Simulation summary

Compound  Symmetry  System  Method  Remark  Result
AlZr3C2 MAX phase  -  -  HISS  -  DOS within ~0.4 eV of E_F 0.209 states/eV per atom
Fe3PtNi2  Cmmm  (100) surface, 7.2 Å film  DFT (LDA)  -  magnetic moment per atom 1.67 Bohr magnetons per atom
BiBa6K3Sb2O3  C2/m, no. 12  -  DFT-PBEsol  -  alloy formation enthalpy from the P4/mmm parent compounds KBa2BiO and KBa2SbO 0.305 meV per atom
Ag5Pd  Cmmm, no. 65  (100) facet, 6.1 Å thick film  vdW-DF2  doubtful: it includes the strain energy of another functional's geometry  surface energy per unit area 0.66 J/m^2